| Compound | System | Method | Static dielectric constant κ |
|---|---|---|---|
| rhombohedral aluminum carbide | +0.5% biaxial strain in the (0001) plane | DFT-PBEsol | 17.6 |
| half-Heusler titanium cobalt antimonide | - | DFT-PBEsol | 30.5 |